DFT results

TaRh2In in Fm-3m by OFR2 => density of states N(E) averaged over approximately E_F ± 0.2 eV 1.046 states/eV per atom, average Fermi velocity 2.401 10⁵ m/s
Al2Y in I4/mmm, No. 139, lattice parameters set to Mg2Y values by DFT-r2SCAN => density of states N(E) averaged over approximately E_F ± 0.2 eV 0.835 states/eV per atom, average Fermi velocity 5.099 10⁵ m/s
PtCoO2 delafossite by HISS => density of states N(E) averaged over approximately E_F ± 0.2 eV 0.051 states/eV per atom
TaNiCu4 in F-43m, No. 216, lattice parameters set to TaPtCu4 values by DFT-r2SCAN => density of states N(E) averaged over approximately E_F ± 0.2 eV 0.615 states/eV per atom
Ta2NiIrPt2Zn2 in C222, No. 21 by DFT (LDA) => density of states N(E) averaged over approximately E_F ± 0.2 eV 0.596 states/eV per atom
Ga4NAs3 in Pmm2, No. 25 by r²SCAN+D3(BJ) => density of states N(E) averaged over approximately E_F ± 0.2 eV 0.019 states/eV per atom
Cu2HgPbS4 in I-42m by r²SCAN+rVV10 => density of states N(E) averaged over approximately E_F ± 0.2 eV 0.232 states/eV per atom
GaGeSb2 in R-3m, No. 166 by LAK => density of states N(E) averaged over approximately E_F ± 0.2 eV 0.503 states/eV per atom, average Fermi velocity 11.01 10⁵ m/s